{"compound": "In0.208Lu1.792O3", "space_group": "Ia-3", "system": "random alloy", "method": "HSE06 hybrid DFT", "theoretical Eg [eV]": 4.9}